Simulation summary

[HSE06] CuAl3As2Te2 (P-4m2, tetragonal): mean atomic volume = 25 Å³ per atom
[r2SCAN+SOC] Rb2LaBiTe4 (P2/m, monoclinic): mean atomic volume = 41 Å³ per atom
[r²SCAN] Ca4Ni3PtGa2 (Cm, monoclinic): computed E_gap = 0.0 eV
[HSE06] RhTeS2 (C2/m, monoclinic), +1.6% (001) biaxial strain: computed E_gap = 0.0 eV
[optPBE-vdW] B2 rhodium aluminide, biaxially strained by +2% in the (111) plane, cell otherwise fixed: density of states N(E) averaged over approximately E_F ± 0.2 eV = 0.386 states/eV per atom, average Fermi velocity = 4.624 10⁵ m/s, strain-induced change in total energy = 13.78 meV/atom, average in-plane stress (σ_xx + σ_yy)/2 (tensile > 0) = 8.005 GPa
[CAM-B3LYP] Mg5S3SeTe (Imm2), +6.75% shear strain between [100] and [010]: computed E_gap = 5.3 eV
[r²SCAN] ordered TaSi0.5Ge0.5 (P2/m, monoclinic): mean atomic volume = 16 Å³ per atom
[PET-OMat-S (machine-learned potential)] Zr2TaNbGe2 (Immm, orthorhombic): softest optical mode frequency at q = 0 (negative if unstable) = 108.5 cm-1
[r2SCAN+D3(BJ)] HfTa3C4 (Cmmm, orthorhombic): heat of formation = -0.9 eV per atom
[r²SCAN] Sr2PbGe3Sb3As (Cm, monoclinic) (remark: doubtful: the gap is so narrow that the bands may be inverted): conduction-band effective mass = 0.16 m_e
[PBEsol] ZrTiGe2 (P2/m): softest optical mode frequency at q = 0 (negative if unstable) = 80.82 cm-1
[PBEsol] AgBSnO4 (I-4, tetragonal): conduction-band effective mass = 0.31 m_e
[M08-HX] aluminum orthoniobate (I-4m2, tetragonal), +1% (001) biaxial strain: computed E_gap = 6.2 eV
[PET-OMAD-S (machine-learned potential)] InSi5 (P4/mmm, tetragonal): compression modulus = 72 GPa
[MACE-MPA-0 (machine-learned potential)] MgBi2S6 (C2/m): softest optical mode frequency at q = 0 (negative if unstable) = -79.34 cm-1
[HSE06] ScZrRuPt (F-43m, cubic), biaxially strained by +2% in the (001) plane, cell otherwise fixed: softest optical mode frequency at q = 0 (negative if unstable) = 95.70 cm-1
[BEEF-vdW] IrNiSn4 (P4/mmm, tetragonal), at the lattice parameters of CoNiSn4: computed E_gap = 0.0 eV
[LDA] In4GaAs2Bi3 (R3m, rhombohedral): heat of formation = 0.0 eV per atom
[PBEsol] MgCu2GeTe4 (I-42m, tetragonal), +3% (001) biaxial strain: mean atomic volume = 28 Å³ per atom
[r²SCAN] In2AlGaAs2Sb2 (Pm), +1.5% biaxial strain in the (001) plane: longest In bond length in the first coordination shell = 2.810 Å, lattice strain Δd/d_0 of the (001) planes = -0.853 %
[HSE12s] Sc6SnSiO2 (Fm-3m, cubic): compression modulus = 115 GPa
[HSEsol+SOC] Mo2CSi (Pmn21, orthorhombic): density of states N(E) averaged over approximately E_F ± 0.2 eV = 0.425 states/eV per atom
[PBEsol] Mg2Zn4S5Se (P3m1, trigonal): conduction-band effective mass = 0.17 m_e
[HSE06] K2CaCdSb2 (P-4m2, tetragonal), ε_[100] = +2.4%, uniaxial: computed E_gap = 1.2 eV